Calculated properties

1. hydroxylated m-ZrO2(-111) with 2.3 terminal OH, 2.3 bridging OH and 2.3 H2O per nm², surface Zr atom (bonded to 6 O; 2.1 Å below the surface's top heavy atom; one of 3 alike): r²SCAN ΔSCF on r²SCAN+rVV10 geometries (remark: its lab check passed, but had no case like this; its calibration, in a metal, may not carry over; less sure for a transition metal in a compound) core-level Zr 3d5/2 binding energy (from the vacuum level, calibrated to one measured line) 186.43 eV
2. Ir(211): cyclo[C(CF3)CHC(CF3)OSiHO]* → cyclo[C(CF3)CHC(CF3)OSiO]* + H*: optB88-vdW//rev-vdW-DF2 (remark: the same calculation in rev-vdW-DF2 missed its lab check; the saddle is mainly another motion than the bond's breaking) activation barrier from the adsorbed reactant 0.43 eV